When a free-standing rutile (P42/mnm) GeO₂(001) slab with 10 cation layers (2×2 cell, with 4 H2O taken up on each face per 78 Å² cell) is calculated with r2SCAN+rVV10 (remark: not checked against measurements), the mean cation–O bond length for 2-coordinate O at the surface is 1.80 Å, the average net atomic charge (Bader) of surface oxygen with 2 cation neighbors is -1.29 e, the average bond length d_avg between surface OH and its 1 coordinating cation is 1.78 Å, the average q_Bader of surface OH bound to 1 cation is -0.60 e, the avg. M–OH bond length (surface OH, bound to 2 cations) is 1.94 Å and the Bader group charge averaged over surface OH species with 2-fold cation coordination is -0.63 e.